Calculated properties

Within r²SCAN+rVV10 shifted to the HSE06 gap, Ag2 S1 Se2 Te1 (Cmc2_1) is found to have a theoretical offset of the absorption onset above the band gap of 0.24 eV, a lowest photon energy with direct absorption coefficient α_dir ≥ 10 μm⁻¹ of 2.42 eV, a direct contribution to the absorption coefficient at 589 nm of 0.16 per μm and a theoretical maximum power conversion efficiency of a 0.5 μm thick solar cell from direct absorption of 16.9 %.
Ag6 F4 O1 (Cc) was studied in r²SCAN shifted to the HSE06 gap, where its theoretical offset of the absorption onset above the band gap equals 0.22 eV, its lowest photon energy with direct absorption coefficient α_dir ≥ 10 μm⁻¹ equals 1.86 eV, its direct contribution to the absorption coefficient at 589 nm equals 19 per μm and its theoretical maximum power conversion efficiency of a 0.5 μm thick solar cell from direct absorption equals 25.3 %.
Within r²SCAN+U shifted to the HSE06 gap, CrSnVO6 (P42nm) is found to have a theoretical offset of the absorption onset above the band gap of 0.09 eV, a lowest photon energy with direct absorption coefficient α_dir ≥ 10 μm⁻¹ of 2.35 eV, a direct contribution to the absorption coefficient at 589 nm of 4.7 per μm and a theoretical maximum power conversion efficiency of a 0.5 μm thick solar cell from direct absorption of 22.4 %.
barium silver uranium sulfide (Ba2Ag3US6) (C2/m) was studied in r²SCAN+rVV10 shifted to the HSE06 gap, where its theoretical offset of the absorption onset above the band gap equals 0.11 eV, its lowest photon energy with direct absorption coefficient α_dir ≥ 10 μm⁻¹ equals 2.45 eV, its direct contribution to the absorption coefficient at 589 nm equals 3.7 per μm and its theoretical maximum power conversion efficiency of a 0.5 μm thick solar cell from direct absorption equals 20.0 %.
MgHg2CdSe4 (I-42m) was studied in r²SCAN+rVV10 shifted to the HSE06 gap, where its theoretical offset of the absorption onset above the band gap equals 0.04 eV, its lowest photon energy with direct absorption coefficient α_dir ≥ 10 μm⁻¹ equals 2.49 eV, its direct contribution to the absorption coefficient at 589 nm equals 7.6 per μm and its theoretical maximum power conversion efficiency of a 0.5 μm thick solar cell from direct absorption equals 31.7 %.
Within r²SCAN+rVV10 shifted to the HSE06 gap, calcium lead phosphide (CaPb2P2) (P6_3/mmc) is found to have a theoretical offset of the absorption onset above the band gap of 0.68 eV, a lowest photon energy with direct absorption coefficient α_dir ≥ 10 μm⁻¹ of 1.99 eV, a direct contribution to the absorption coefficient at 589 nm of 14 per μm and a theoretical maximum power conversion efficiency of a 0.5 μm thick solar cell from direct absorption of 10.6 %.
C14H9IN4O2 (P2_1) was studied in r²SCAN+rVV10 shifted to the HSE06 gap, where its theoretical offset of the absorption onset above the band gap equals 0.15 eV, its lowest photon energy with direct absorption coefficient α_dir ≥ 10 μm⁻¹ equals 4.11 eV, its direct contribution to the absorption coefficient at 589 nm equals 0.00 per μm and its theoretical maximum power conversion efficiency of a 0.5 μm thick solar cell from direct absorption equals 6.7 %.
Ag1 Ba1 Sb1 Se3 (P2_1/m) was studied in r²SCAN+rVV10 shifted to the HSE06 gap, where its theoretical offset of the absorption onset above the band gap equals 0.23 eV, its lowest photon energy with direct absorption coefficient α_dir ≥ 10 μm⁻¹ equals 2.37 eV, its direct contribution to the absorption coefficient at 589 nm equals 3.3 per μm and its theoretical maximum power conversion efficiency of a 0.5 μm thick solar cell from direct absorption equals 24.2 %.
cadmium antimonide (CdSb2) (I4_122) was studied in r²SCAN+rVV10 shifted to the HSE06 gap, where its theoretical offset of the absorption onset above the band gap equals 0.45 eV, its lowest photon energy with direct absorption coefficient α_dir ≥ 10 μm⁻¹ equals 1.51 eV, its direct contribution to the absorption coefficient at 589 nm equals 40 per μm and its theoretical maximum power conversion efficiency of a 0.5 μm thick solar cell from direct absorption equals 7.9 %.
BaSb2Te4 (Cmcm) was studied in r²SCAN+rVV10 shifted to the HSE06 gap, where its theoretical offset of the absorption onset above the band gap equals 0.17 eV, its lowest photon energy with direct absorption coefficient α_dir ≥ 10 μm⁻¹ equals 1.02 eV, its direct contribution to the absorption coefficient at 589 nm equals 62 per μm and its theoretical maximum power conversion efficiency of a 0.5 μm thick solar cell from direct absorption equals 10.1 %.
yttrium copper oxide (YCu2O4) (I4_1/a) was studied in r²SCAN shifted to the HSE06 gap, where its theoretical offset of the absorption onset above the band gap equals 0.05 eV, its lowest photon energy with direct absorption coefficient α_dir ≥ 10 μm⁻¹ equals 1.95 eV, its direct contribution to the absorption coefficient at 589 nm equals 14 per μm and its theoretical maximum power conversion efficiency of a 0.5 μm thick solar cell from direct absorption equals 20.8 %.
potassium neptunium vanadium oxide (K2Np3VO12) (C2/m) was studied in r²SCAN shifted to the HSE06 gap, where its theoretical offset of the absorption onset above the band gap equals 0.06 eV, its lowest photon energy with direct absorption coefficient α_dir ≥ 10 μm⁻¹ equals 4.39 eV, its direct contribution to the absorption coefficient at 589 nm equals 0.00 per μm and its theoretical maximum power conversion efficiency of a 0.5 μm thick solar cell from direct absorption equals 7.1 %.
Within r²SCAN shifted to the HSE06 gap, P3 Pr1 Si1 (Pna2_1) (remark: 4f levels left out) is found to have a theoretical offset of the absorption onset above the band gap of 0.21 eV, a lowest photon energy with direct absorption coefficient α_dir ≥ 10 μm⁻¹ of 2.14 eV, a direct contribution to the absorption coefficient at 589 nm of 9.2 per μm and a theoretical maximum power conversion efficiency of a 0.5 μm thick solar cell from direct absorption of 22.7 %.
Within r²SCAN+U shifted to the HSE06 gap, As4 Fe3 O16 Zn3 (P2_1/c) is found to have a theoretical offset of the absorption onset above the band gap of 1.56 eV, a lowest photon energy with direct absorption coefficient α_dir ≥ 10 μm⁻¹ of 5.11 eV, a direct contribution to the absorption coefficient at 589 nm of 0.00 per μm and a theoretical maximum power conversion efficiency of a 0.5 μm thick solar cell from direct absorption of 1.3 %.
Within r²SCAN shifted to the HSE06 gap with spin–orbit coupling, calcium lead uranium sulfide (Ca2PbUS6) (R3) is found to have a theoretical offset of the absorption onset above the band gap of 0.10 eV, a lowest photon energy with direct absorption coefficient α_dir ≥ 10 μm⁻¹ of 2.14 eV, a direct contribution to the absorption coefficient at 589 nm of 8.7 per μm and a theoretical maximum power conversion efficiency of a 0.5 μm thick solar cell from direct absorption of 28.9 %.
Within r²SCAN shifted to the HSE06 gap, indium gallium aluminum sulfide (InGa2AlS6) (C2/c) is found to have a theoretical offset of the absorption onset above the band gap of 0.20 eV, a lowest photon energy with direct absorption coefficient α_dir ≥ 10 μm⁻¹ of 3.78 eV, a direct contribution to the absorption coefficient at 589 nm of 0.00 per μm and a theoretical maximum power conversion efficiency of a 0.5 μm thick solar cell from direct absorption of 12.6 %.